First-principles data

r2SCAN gives YSe (yttrium monoselenide) (No. 194) a luminous transmittance of a 10 nm thick film of 55 %, a spectral width of the hyperbolic regime of 0.00 eV and a mean imaginary part of the interband dielectric function from 800 to 2500 nm of 36.

r²SCAN with spin–orbit coupling gives AgAsOS (P21) a r2SCAN-calculated gap including spin-orbit effects of 2.10 eV.

r2SCAN gives VMnCo2 (Fm-3m) a reflectivity at 450 nm of 66 %, a reflectivity at 550 nm of 63 %, a reflectivity at 633 nm of 60 % and a reflectivity at 650 nm of 60 %.

r²SCAN+rVV10 predicts that TaRhS4 (No. 31) has an average Bader charge of Rh of 0.49 e, an average Bader charge of Ta of 2.12 e and an average Bader charge of S of -0.65 e.

r2SCAN predicts that Ac2OsO6 (P21/c) has a mean combined spin moment of each Os atom and the polarization it induces of 2 Bohr magnetons.

HSE06 gives GdCmZr2O7 (No. 74) a calculated energy band gap of 4.20 eV.

r2SCAN predicts that YPd3Si (No. 99) has a Fermi-level density of states of 0.53 per eV per atom.

r2SCAN gives BaZn2(SeO3)2Cl2 (No. 166) a magnitude of e²qQ/h at the Cl site of 23.8 MHz, a highest zero-field quadrupole resonance frequency of the Cl nuclei of 11.9 MHz, a Vzz at the O nucleus of 13.1 ×10²¹ V/m², an electric field gradient asymmetry η at the oxygen nucleus of 0.25, a magnitude of e²qQ/h at the O site of 8.13 MHz and a highest zero-field quadrupole resonance frequency of the O nuclei of 2.41 MHz.

r2SCAN predicts that V4CuGaC2 (P-6m2) has a shear elastic modulus of 98.8 GPa, a Young's modulus of elasticity of 253 GPa, a Poisson's ratio of 0.28, a calculated density of 6.50 g/cc, an inverse volume compressibility of 191 GPa and an A^U of 0.03.

r²SCAN+U shifted to the HSE06 gap predicts that Ca2TiTaO6 (No. 12) has a refractive index extrapolated to infinite wavelength of 2.16, an optical dielectric constant of 4.65, a n at 589 nm of 2.31, a Δn (long-wavelength limit) of 0.116, a birefringence at a wavelength of 589 nm of 0.242 and an E_onset (direct absorption, α = 1/μm) of 2.42 eV.

r²SCAN+rVV10 gives NaLuCl4 (Pbcn) a Pugh's ratio B/G of 2.14, a longitudinal acoustic velocity of 3.19 km s⁻¹, a transverse sound velocity of 1.71 km s⁻¹, a mean sound velocity vm of 1.91 km s⁻¹, a Debye temp. of 192 K and a κL,min of 0.42 W/(m K).

r2SCAN gives Y4GaSnO (No. 63) an Y–O nearest-neighbor distance of 2.29 Å, an Y–Ga nearest-neighbor distance of 3.00 Å and an Y–Sn nearest-neighbor distance of 3.17 Å.